HSE06 on r²SCAN geometries run on In-Ga-Zn oxide (amorphous, 1:4:1 metal atomic ratio), H atom (of a hydroxyl; nearest O at 0.983 and 1.62 Å; its O has Ga at 1.96 Å (which has 6 O), Zn at 2.01 Å (4 O), Ga at 2.13 Å (5 O)) at interstitial H (charge -1; as a hydroxyl; nearest metals Zn at 2.4 Å, Ga at 2.4 Å, Ga at 2.4 Å, Ga at 2.5 Å and Ga at 2.7 Å) (remark: such values missed their lab check, which had only other elements; a learned potential made the glass; metals trap two of the electrons, and in HSE06 such forms are almost never as stable as charge +1; includes a lasting rearrangement of the glass) finished: ²H QCC (C_Q) = 0.222 MHz, asymmetry parameter η of the electric field gradient tensor = 0.01
HSE run on As vacancy with added H near the interface of Al2O3 on cation-terminated In0.5Ga0.5As(001), d = 7.9 Å into In0.5Ga0.5As, measured from interface 1 (Al2O3 on the upper, cation-terminated (001) face of In0.5Ga0.5As) (remark: one site in one model; not checked against measurements) finished: H binding energy (positive if bound) relative to interstitial H 7.3 Å into In0.5Ga0.5As, Fermi level at the In0.5Ga0.5As VBM = 0.71 eV, hydrogen binding energy (> 0 if bound) relative to the interstitial 7.3 Å within In0.5Ga0.5As, EF at mid-gap of In0.5Ga0.5As = 0.98 eV, binding energy (bound if positive) versus interstitial H at a depth of 7.3 Å in In0.5Ga0.5As, Fermi energy at the CBM of In0.5Ga0.5As = 1.50 eV
r²SCAN on HSE06 geometries run on wurtzite GaN, platinum replacing gallium, charge +2, spin 1/2, about Cs symmetry, nucleus: Ga with 4 N at 1.93 to 2.02 Å, 3.27 Å from the atom with the most spin, mean of 2 alike (remark: the isotropic part lacks core polarization; in a test radical the isotropic part was over 25% off the all-electron value) finished: gallium-69 contact hyperfine constant = 16.3 MHz, ⁶⁹Ga anisotropic hyperfine parameter b (A∥ = a + 2b) = 2.83 MHz
rev-vdW-DF2//r²SCAN+rVV10 run on WF6 adsorbed on a fluorinated α-Al2O3(1-102) surface bearing 8.2 terminal F/nm² and 8.2 bridging F/nm², molecular adsorption, coverage 0.82 nm⁻² (remark: not checked against measurements; the surface is metastable, as it has a lower form; a bond of the surface opens) finished: ΔE_ads (negative means binding) = -0.70 eV
r²SCAN run on SiC [P6_3mc, No. 186], decohesion between adjacent (10-14) planes, 4H structure, cleavage across a 0.16 Å interplanar gap, exposing silicon on one face and carbon on the other (remark: on a k-mesh that may miss the band edges) finished: calculated energy gap Eg with the separation across the cleavage plane rigidly increased by 1.05 Å = 0.00 eV, calculated energy gap Eg with the separation across the cleavage plane rigidly increased by 1.4 Å = 0.00 eV, calculated energy gap Eg with the separation across the cleavage plane rigidly increased by 1.9 Å = 0.02 eV, calculated energy gap Eg with the separation across the cleavage plane rigidly increased by 2.6 Å = 0.00 eV, calculated energy gap Eg with the separation across the cleavage plane rigidly increased by 3.6 Å = 0.00 eV
HSE run on interstitial O near the Si(001)/Si2N2O interface, z = 2.6 Å into a-Si2N2O (z = 0 at interface 2), nearest bonded atoms 3 Si at q = 0 and 3 Si at q = -2 (remark: one site in one model) finished: integrated spin density in charge state 0 = 0.00 μ_B, distance from the O atom to its nearest bonded neighbor, Si, in the 0 charge state = 1.652 Å, IAO atomic charge of O for the defect in charge state 0 = -0.91 e
RPBE run on SiO2/Si0.5Ge0.5(001) strained to Si, Si dangling bond (backed by two Si and one Ge, a centre of the Pb family) near the interface, 0.9 Å into the Si0.5Ge0.5 from interface 1, total charge 0, reaction: Si-H → bare Si + H in a nearby bond (remark: one path at one site in one model; the products have a lower arrangement; the same calculation in HSE06 missed its lab check) finished: energy of reaction (final minus initial state) = 1.78 eV
r²SCAN run on H_i in a-In-Ga-Sn-O (In:Ga:Sn = 4:1:1), -1 charge, hydroxyl H on an O linked to In at 2.14, 2.15, 2.62 Å, next O at 1.54 Å from H (remark: a learned potential made the glass; this method's wavenumbers just missed their lab check) finished: harmonic vibrational frequency of the O-H stretch = 2847 cm-1, R_O-H = 1.009 Å, QTAIM charge of H = 0.62 e
HSE06 on r²SCAN+rVV10 geometries run on AbbA CbA ZrSSe/GaSe bilayer, ZrSSe on top with its S plane facing GaSe, then Zr, then Se, stacking sequence read from the bottom up, capital letters denote anions, lattice-matched by strain (remark: not checked against measurements) finished: calculated band gap = 1.26 eV
DD-r²SCAN run on rutile SnO2 [P4_2/mnm, No. 136], platinum replacing tin, global-minimum configuration found for each charge state (remark: not checked against measurements) finished: defect relaxation volume in charge state +1 at EF = E_VBM = -4.7 Å^3, relaxation volume ΔV_rel of the +1 charge state, Fermi energy at the conduction band edge = 3.9 Å^3
LAK on r²SCAN geometries run on amorphous InGaO_x (In/Ga = 3/1), O atom (bonded to 2 In and 2 Ga at 1.96 to 2.26 Å), pristine, quenched model 5 (remark: such values missed their lab check; a learned potential made the glass; the sign means little, as η is near 1) finished: nuclear quadrupole coupling constant C_Q of ¹⁷O = -2.60 MHz
a mean-field microkinetic model on r²SCAN+rVV10//rev-vdW-DF2 (worse than guessing on published processes) run on thermal ALD of ZrSi2 on ZrSi2(021) with Si termination (lattice axes c < a < b), ZrF4 then SiHCl3 then H2, doses: 10 Pa for 2 s then 100 Pa for 10 s then 100 Pa for 10 s, with 5 s purges (remark: this model missed its lab check; some by-products' volatility is assumed; saturation is unsure, as dense layers rebuild the surface; no growth of ZrSi2; that may be false, as this functional puts deposition too far uphill) finished: net growth per cycle of silicon at a deposition temperature of 400 °C = -0.15 atoms/nm², net growth per cycle of zirconium at a deposition temperature of 400 °C = -0.074 atoms/nm²
r²SCAN run on H_i in a-In-W-Zn-O (In:W:Zn = 3:1:2), q = +1, O–H group with O–In = 2.10, 2.16 Å and H···O = 2.3 Å to the next O (remark: a learned potential made the glass; this method's wavenumbers just missed their lab check) finished: harmonic vibrational frequency of the O-H stretch = 3752 cm-1, R_O-H = 0.965 Å, QTAIM charge of H = 0.58 e
r²SCAN on HSE06 geometries run on HfO2 [Pca21], Mg on Hf's site next to a vacancy of O, charge -1, spin 1/2, on the O site with 3 Hf at a mean 2.10 Å, about C1 symmetry, nucleus: Mg with 6 O at 2.10 to 2.47 Å, part of the defect, 3.95 Å from the atom with the most spin (remark: the electron may be partly the host's own) finished: ²⁵Mg quadrupolar coupling constant CQ = -7.48 MHz, net unpaired spin inside the atomic Voronoi polyhedron = 0.122 electrons
HSE run on near-interfacial Ge_i defect in a heterostructure of HfO2/SiO2 on Si0.75Ge0.25(001) epitaxially strained to Si, 0.9 Å into the Si0.75Ge0.25 from interface 4, the lower (001) face of Si0.75Ge0.25 against SiO2, bonded to 3 O at charge +2, bonded to 2 Si at charge -1 (remark: one site in one model; this method missed its lab check) finished: isotropic hyperfine coupling constant A_iso of the 73Ge nucleus with the most spin density, charge state -1 = 12.0 MHz
LAK on r²SCAN geometries run on amorphous In-Ga-Zn oxide (In:Ga:Zn = 2:3:1), In atom (bonded to 5 O and 1 H; to 6 O without the defect; 2.16 Å from the defect) at an O vacancy holding two H (charge +2; as one H on metal and a hydroxyl; the missing O was bonded to 1 In, 2 Ga and 1 Zn; nearest metals Ga at 1.8 Å, Ga at 2.3 Å, In at 2.4 Å, Zn at 2.8 Å and Ga at 3.4 Å) (remark: such values missed their lab check, which had only other elements; a learned potential made the glass) finished: ¹¹⁵In C_Q = 266 MHz